According to DFT-PBEsol, tetragonal Ca<sub>2</sub>FeO<sub>2</sub>F<sub>2</sub> [I4/mmm, tetragonal] (remark: doubtful) has a G<sub>Hill</sub> of 58.71 GPa, a Hill Young's modulus E<sub>H</sub> of 146.4 GPa, an elastic stiffness c11 of 197.2 GPa, an elastic stiffness c12 of 48.75 GPa, an elastic stiffness c13 of 53.81 GPa and an elastic stiffness c33 of 163.5 GPa. According to SevenNet-0 (machine-learned potential), orthorhombic Ta<sub>3</sub>TiV<sub>2</sub>Cu<sub>2</sub> [Pmm2, orthorhombic] has a G<sub>Hill</sub> of 41.43 GPa, a Hill Young's modulus E<sub>H</sub> of 115.2 GPa, a highest Γ-point phonon frequency of the simulation cell of 310.6 cm⁻¹, a formation energy referenced to the P42/mmc phases of Ti<sub>2</sub>VCu and Ta<sub>2</sub>VCu of -7.871 meV per atom, a VRH Poisson's ratio of 0.391 and a longitudinal sound velocity v<sub>l</sub> (polycrystalline) of 4.593 km s⁻¹. At the PET-OMAD-S (machine-learned potential) level, cubic Ca<sub>3</sub>InO [Pm-3m, cubic] shows a G<sub>Hill</sub> of 34.00 GPa, a Hill Young's modulus E<sub>H</sub> of 83.83 GPa, an elastic stiffness c11 of 79.01 GPa, an elastic stiffness c12 of 38.88 GPa, an elastic stiffness c44 of 48.41 GPa and a VRH Poisson's ratio of 0.233. According to PET-OMat-S (machine-learned potential), tetragonal IrNiIn<sub>4</sub> [P4/mmm, tetragonal] has a G<sub>Hill</sub> of 26.15 GPa, a Hill Young's modulus E<sub>H</sub> of 71.30 GPa, an elastic stiffness c11 of 121.4 GPa, an elastic stiffness c12 of 65.87 GPa, an elastic stiffness c13 of 69.46 GPa and an elastic stiffness c33 of 130.6 GPa. According to MACE-MPA-0 (machine-learned potential), Ni7Zn [Fm-3m] has a G<sub>Hill</sub> of 81.79 GPa, a Hill Young's modulus E<sub>H</sub> of 214.4 GPa, an elastic stiffness c11 of 249.1 GPa, an elastic stiffness c12 of 158.7 GPa, an elastic stiffness c44 of 121.6 GPa and a VRH Poisson's ratio of 0.311. According to DFT-PBEsol, rhombohedral ordered Cd<sub>0.25</sub>Hg<sub>0.5</sub>Zn<sub>0.25</sub>Te [R3m, rhombohedral] has a G<sub>Hill</sub> of 15.39 GPa, a Hill Young's modulus E<sub>H</sub> of 41.27 GPa, an elastic stiffness c11 of 66.65 GPa, an elastic stiffness c12 of 32.56 GPa, an elastic stiffness c13 of 28.90 GPa and an elastic stiffness c33 of 74.16 GPa. At the PET-OMAD-S (machine-learned potential) level, monoclinic Ca<sub>2</sub>AlGeP [P2<sub>1</sub>/m, monoclinic] shows a G<sub>Hill</sub> of 26.45 GPa, a Hill Young's modulus E<sub>H</sub> of 67.53 GPa, a VRH Poisson's ratio of 0.277, a longitudinal sound velocity v<sub>l</sub> (polycrystalline) of 5.322 km s⁻¹, a polycrystalline transverse sound velocity of 2.958 km s⁻¹ and a θ<sub>D</sub>^el of 344.1 K. According to PET-OMat-S (machine-learned potential), NiCuAl [Imm2] has a G<sub>Hill</sub> of 43.88 GPa, a Hill Young's modulus E<sub>H</sub> of 119.8 GPa, a VRH Poisson's ratio of 0.365, a longitudinal sound velocity v<sub>l</sub> (polycrystalline) of 5.497 km s⁻¹, a polycrystalline transverse sound velocity of 2.532 km s⁻¹ and a θ<sub>D</sub>^el of 370.3 K. At the PET-OMat-S (machine-learned potential) level, KNaCuAs [Ama2] shows a G<sub>Hill</sub> of 9.99 GPa, a Hill Young's modulus E<sub>H</sub> of 26.45 GPa, a highest Γ-point phonon frequency of the simulation cell of 274.4 cm⁻¹, a formation energy referenced to the Cmcm phases of Na<sub>2</sub>CuAs and K<sub>2</sub>CuAs of 28.12 meV per atom, a VRH Poisson's ratio of 0.324 and a longitudinal sound velocity v<sub>l</sub> (polycrystalline) of 3.403 km s⁻¹. At the PET-OMAD-S (machine-learned potential) level, tetragonal SrVNO<sub>2</sub> [P4mm, tetragonal] shows a G<sub>Hill</sub> of 60.53 GPa, a Hill Young's modulus E<sub>H</sub> of 151.6 GPa, a highest Γ-point phonon frequency of the simulation cell of 992.0 cm⁻¹ and a VRH Poisson's ratio of 0.252. According to PET-OMat-S (machine-learned potential), La2Co5PtAl4 [Cmmm] has a G<sub>Hill</sub> of 62.71 GPa, a Hill Young's modulus E<sub>H</sub> of 160.5 GPa, a highest Γ-point phonon frequency of the simulation cell of 398.1 cm⁻¹, a VRH Poisson's ratio of 0.279, a longitudinal sound velocity v<sub>l</sub> (polycrystalline) of 5.212 km s⁻¹ and a polycrystalline transverse sound velocity of 2.884 km s⁻¹. At the MACE-MPA-0 (machine-learned potential) level, tetragonal HfIr<sub>2</sub>Si<sub>2</sub> [I4/mmm, tetragonal] shows a G<sub>Hill</sub> of 81.97 GPa, a Hill Young's modulus E<sub>H</sub> of 221.6 GPa, an elastic stiffness c11 of 356.1 GPa, an elastic stiffness c12 of 187.0 GPa, an elastic stiffness c13 of 183.4 GPa and an elastic stiffness c33 of 430.0 GPa. At the EAM (force field) level, orthorhombic Ti<sub>2</sub>PtPd [Cmmm, orthorhombic] shows a G<sub>Hill</sub> of 32.50 GPa, a Hill Young's modulus E<sub>H</sub> of 90.79 GPa, a VRH Poisson's ratio of 0.397, a longitudinal sound velocity v<sub>l</sub> (polycrystalline) of 4.338 km s⁻¹, a polycrystalline transverse sound velocity of 1.793 km s⁻¹ and a θ<sub>D</sub>^el of 238.2 K. According to MACE-MPA-0 (machine-learned potential), MgRuGa [Cmcm] has a G<sub>Hill</sub> of 52.41 GPa, a Hill Young's modulus E<sub>H</sub> of 128.2 GPa, a VRH Poisson's ratio of 0.223, a longitudinal sound velocity v<sub>l</sub> (polycrystalline) of 4.694 km s⁻¹, a polycrystalline transverse sound velocity of 2.804 km s⁻¹ and a θ<sub>D</sub>^el of 365.1 K. According to PET-OMat-S (machine-learned potential), cubic Sr<sub>2</sub>Pb [Fm-3m, cubic] has a G<sub>Hill</sub> of 14.18 GPa, a Hill Young's modulus E<sub>H</sub> of 34.72 GPa, an elastic stiffness c11 of 46.44 GPa, an elastic stiffness c12 of 8.27 GPa, an elastic stiffness c44 of 11.61 GPa and a VRH Poisson's ratio of 0.224. At the SevenNet-0 (machine-learned potential) level, trigonal SrMgAu<sub>2</sub>Sn<sub>2</sub> [P-3m1, trigonal] shows a G<sub>Hill</sub> of 10.86 GPa, a Hill Young's modulus E<sub>H</sub> of 30.42 GPa, an elastic stiffness c11 of 85.68 GPa, an elastic stiffness c12 of 62.23 GPa, an elastic stiffness c13 of 35.97 GPa and an elastic stiffness c33 of 51.75 GPa. At the DFT-PBEsol level, cubic TaMn<sub>4</sub>Rh [F-43m, cubic] shows a G<sub>Hill</sub> of 123.4 GPa, a Hill Young's modulus E<sub>H</sub> of 324.4 GPa, an elastic stiffness c11 of 454.0 GPa, an elastic stiffness c12 of 210.7 GPa, an elastic stiffness c44 of 124.5 GPa and a VRH Poisson's ratio of 0.315. At the MACE-MPA-0 (machine-learned potential) level, orthorhombic Hf<sub>3</sub>Mn<sub>2</sub>In [Cmmm, orthorhombic] shows a G<sub>Hill</sub> of 48.57 GPa, a Hill Young's modulus E<sub>H</sub> of 125.0 GPa, a VRH Poisson's ratio of 0.287, a longitudinal sound velocity v<sub>l</sub> (polycrystalline) of 3.720 km s⁻¹, a polycrystalline transverse sound velocity of 2.033 km s⁻¹ and a θ<sub>D</sub>^el of 258.0 K. At the SevenNet-0 (machine-learned potential) level, monoclinic LuScN<sub>2</sub> [C2/m, monoclinic] shows a G<sub>Hill</sub> of 105.0 GPa, a Hill Young's modulus E<sub>H</sub> of 267.0 GPa, a VRH Poisson's ratio of 0.271, a longitudinal sound velocity v<sub>l</sub> (polycrystalline) of 6.375 km s⁻¹, a polycrystalline transverse sound velocity of 3.575 km s⁻¹ and a θ<sub>D</sub>^el of 510.1 K. At the PET-MAD-S 1.6 (machine-learned potential) level, trigonal K<sub>3</sub>Lu<sub>3</sub>SeS<sub>5</sub> [P31m, trigonal] shows a G<sub>Hill</sub> of 28.65 GPa, a Hill Young's modulus E<sub>H</sub> of 71.11 GPa, a highest Γ-point phonon frequency of the simulation cell of 275.7 cm⁻¹, a formation energy referenced to the P-3m1 phases of KLuSe<sub>2</sub> and KLuS<sub>2</sub> of 3.611 meV per atom, a VRH Poisson's ratio of 0.241 and a longitudinal sound velocity v<sub>l</sub> (polycrystalline) of 4.185 km s⁻¹. According to MACE-MPA-0 (machine-learned potential), orthorhombic AgGaSTe [I2<sub>1</sub>2<sub>1</sub>2<sub>1</sub>, orthorhombic] has a G<sub>Hill</sub> of 12.32 GPa, a Hill Young's modulus E<sub>H</sub> of 33.66 GPa, a VRH Poisson's ratio of 0.366, a longitudinal sound velocity v<sub>l</sub> (polycrystalline) of 3.334 km s⁻¹, a polycrystalline transverse sound velocity of 1.533 km s⁻¹ and a θ<sub>D</sub>^el of 172.1 K. According to MACE-MPA-0 (machine-learned potential), orthorhombic CaNiC<sub>2</sub> [Amm2, orthorhombic] has a G<sub>Hill</sub> of 57.92 GPa, a Hill Young's modulus E<sub>H</sub> of 147.6 GPa, a VRH Poisson's ratio of 0.274, a longitudinal sound velocity v<sub>l</sub> (polycrystalline) of 6.892 km s⁻¹, a polycrystalline transverse sound velocity of 3.846 km s⁻¹ and a θ<sub>D</sub>^el of 542.0 K. According to PET-MAD-S 1.6 (machine-learned potential), monoclinic BaSrBeAs<sub>2</sub> [Cm, monoclinic] has a G<sub>Hill</sub> of 25.41 GPa, a Hill Young's modulus E<sub>H</sub> of 62.85 GPa, a highest Γ-point phonon frequency of the simulation cell of 518.2 cm⁻¹, a formation energy referenced to the Cmc21 phases of Sr<sub>2</sub>BeAs<sub>2</sub> and Ba<sub>2</sub>BeAs<sub>2</sub> of 8.328 meV per atom, a VRH Poisson's ratio of 0.237 and a longitudinal sound velocity v<sub>l</sub> (polycrystalline) of 4.081 km s⁻¹. According to MACE-MPA-0 (machine-learned potential), Sc2SiGeO7 [Cm] has a G<sub>Hill</sub> of 59.85 GPa, a Hill Young's modulus E<sub>H</sub> of 158.2 GPa, a highest Γ-point phonon frequency of the simulation cell of 1013 cm⁻¹, a VRH Poisson's ratio of 0.322, a longitudinal sound velocity v<sub>l</sub> (polycrystalline) of 7.852 km s⁻¹ and a polycrystalline transverse sound velocity of 4.022 km s⁻¹.